Formula; Symmetry; Functional; Atomic volume [Å³/atom]
NiBF6; P-1; r2SCAN+U; 13
NiIn4C2; P21/m; DFT-r2SCAN; 19
CuSn3As5; P21/m; r2SCAN+rVV10; 22
Ta2MoC2; P63/mmc; DFT-r2SCAN; 12